First-principles data

With PBE, we obtain for rhombohedral Ga7PAs6 (R3m, rhombohedral) (biaxial ε∥ = -3.6%, (0001) plane) a hole mass (harmonic mean over directions) of 0.094 m_e, an energy relative to the unstrained cell of 31.33 meV/atom and a mean in-plane stress, positive in tension of -6.233 GPa.
Calculations on trigonal MgAl2HfO6 (P-3m1, trigonal) with PBEsol (remark: doubtful) yield a hole mass (harmonic mean over directions) of 1.744 m_e.
With PBEsol, we obtain for cubic ordered Al0.25Ga0.75P (P-43m, cubic) (with the lattice vectors of AlIn3P4) a hole mass (harmonic mean over directions) of 0.139 m_e.
With r2SCAN, we obtain for trigonal ordered ZnS0.5Se0.5 (P3m1, trigonal) ((0001) plane strained biaxially by +2.25%, remaining dimensions unchanged) a hole mass (harmonic mean over directions) of 0.378 m_e, an energy relative to the unstrained cell of 10.34 meV/atom and a mean in-plane stress, positive in tension of 3.497 GPa.
Calculations on MgCo2O4 (Pmmn) with r2SCAN (remark: doubtful) yield a hole mass (harmonic mean over directions) of 3.487 m_e.
Calculations on Sn2GeSiO8 (I-4) (+1.6% biaxial strain in the (110) plane, other dimensions held) with PBEsol (remark: doubtful) yield a hole mass (harmonic mean over directions) of 8.691 m_e.
Calculations on monoclinic InAlO3 (Cm, monoclinic) with PBEsol (remark: doubtful) yield a hole mass (harmonic mean over directions) of 3.229 m_e.
Calculations on SiSn (R3m) (-3% biaxial strain in the (0001) plane, other dimensions held) with SCAN yield a hole mass (harmonic mean over directions) of 0.159 m_e.
With PBE, we obtain for tetragonal SnSi5Ge6 (P-4m2, tetragonal) (shear strain of +1.12% between the [110] and [001] directions) a hole mass (harmonic mean over directions) of 0.101 m_e, an energy relative to the unstrained cell of 0.532 meV/atom and a shear stress of 0.659 GPa.
With PBEsol, we obtain for tetragonal AlNbO4 (I-4m2, tetragonal) a hole mass (harmonic mean over directions) of 2.560 m_e, a shear modulus (Hill average) of 67.16 GPa, a Young's modulus (Hill average) of 179.7 GPa, an elastic constant C11 of 363.8 GPa and an elastic constant C12 of 119.8 GPa.
With PBEsol, we obtain for orthorhombic Sr3ZrHfTiO9 (Amm2, orthorhombic) a hole mass (harmonic mean over directions) of 1.295 m_e.
Calculations on Sr2MgWO6 (Fm-3m) with PBEsol (remark: doubtful) yield a hole mass (harmonic mean over directions) of 1.313 m_e.
Calculations on trigonal ordered CdS0.5Se0.5 (P3m1, trigonal) (biaxial ε∥ = +2.25%, (11-20) plane) with PBEsol yield a hole mass (harmonic mean over directions) of 0.231 m_e, an energy relative to the unstrained cell of 6.187 meV/atom and a mean in-plane stress, positive in tension of 1.789 GPa.
With PBE, we obtain for monoclinic Ga5AlN6 (Cm, monoclinic) (uniaxially strained by -1.2% along [010]) a hole mass (harmonic mean over directions) of 0.481 m_e, an energy relative to the unstrained cell of 1.569 meV/atom and a uniaxial stress, positive in tension of -3.495 GPa.
With r2SCAN, we obtain for high quartz (SiO2) (biaxial ε∥ = -1.2%, (0001) plane) (remark: doubtful) a hole mass (harmonic mean over directions) of 2.276 m_e.
Calculations on Ag2SiO3 (Cmcm) with PBE yield a hole mass (harmonic mean over directions) of 1.162 m_e.
With RPBE, we obtain for trigonal ordered Sn0.5Si0.5C (P3m1, trigonal) (biaxial ε∥ = -1.2%, (0001) plane) a hole mass (harmonic mean over directions) of 0.467 m_e.
Calculations on Sc3Al2N5 (Immm) (+1% biaxial strain in the (001) plane, other dimensions held) with PBEsol yield a hole mass (harmonic mean over directions) of 0.391 m_e, an energy relative to the unstrained cell of 3.331 meV/atom and a mean in-plane stress, positive in tension of 5.367 GPa.
Calculations on trigonal MgPb2SSe2 (P-3m1, trigonal) with PBEsol yield a hole mass (harmonic mean over directions) of 0.178 m_e.
Calculations on rhombohedral La2PbSnO6 (R-3, rhombohedral) with PBEsol yield a hole mass (harmonic mean over directions) of 1.978 m_e.
Calculations on CsCu2Br3 (Cmcm) (+0.5% uniaxial strain along [010]) with PBEsol yield a hole mass (harmonic mean over directions) of 1.620 m_e, an energy relative to the unstrained cell of 0.008 meV/atom and a uniaxial stress, positive in tension of 0.046 GPa.
Calculations on monoclinic GeSiN2O (Cm, monoclinic) (biaxial ε∥ = +2%, (001) plane) with PBEsol yield a hole mass (harmonic mean over directions) of 2.101 m_e and a mean in-plane stress, positive in tension of 5.802 GPa.
Calculations on orthorhombic ZnPtO3 (Cmcm, orthorhombic) with r2SCAN (remark: doubtful) yield a hole mass (harmonic mean over directions) of 1.444 m_e.
Calculations on orthorhombic ordered Sn0.5Si0.5O2 (Pmmm, orthorhombic) (at p = 5 GPa) with PBE yield a hole mass (harmonic mean over directions) of 1.660 m_e.
With PBEsol, we obtain for monoclinic AlGaS3 (C2/m, monoclinic) (remark: doubtful) a hole mass (harmonic mean over directions) of 0.845 m_e.
Calculations on a freestanding sheet of Al5InTe3Se3 with PBEsol yield a hole mass (harmonic mean over directions) of 2.293 m_e.
With PBE, we obtain for Zr6TiGeO16 (C2) (-3.6% biaxial strain in the (001) plane, other dimensions held) a hole mass (harmonic mean over directions) of 1.828 m_e, an energy relative to the unstrained cell of 43.93 meV/atom and a mean in-plane stress, positive in tension of -18.44 GPa.
With PBE, we obtain for rhombohedral ordered Sc0.4In0.2Al0.4N (R-3m, rhombohedral) a hole mass (harmonic mean over directions) of 0.653 m_e.
With PBEsol, we obtain for tetragonal Y2AsPO8 (I-42d, tetragonal) (remark: doubtful) a hole mass (harmonic mean over directions) of 3.711 m_e.
Calculations on tetragonal ordered W0.75Mo0.25O3 (I4mm, tetragonal) with r2SCAN (remark: doubtful) yield a hole mass (harmonic mean over directions) of 1.623 m_e.
Calculations on paraelectric LiNbO3 (at p = 3 GPa) with LDA (remark: doubtful) yield a hole mass (harmonic mean over directions) of 1.721 m_e.
With GFN1-xTB (tight binding), we obtain for C (Fd-3m) (-2% biaxial strain in the (001) plane) a hole mass (harmonic mean over directions) of 0.408 m_e, an energy relative to the unstrained cell of 17.36 meV/atom and a mean in-plane stress, positive in tension of -25.70 GPa. In experiments on C (diamond, Fd-3m), the hole mass is 1.1 m_e (single crystal, 1e+16 carriers per cm³, 300 K, type IIb, p-type, optical).